Calculated properties

Task: estimate the rev-vdW-DF2 result for SiBr4 on Si-terminated HfSi(210) (b < c < a setting) (remark: this method missed its lab check).
Answer: ΔE_ads (negative for stable adsorption) -0.91 eV and formation energy (gas-phase references: HBr, SiH4, H2) -3.90 eV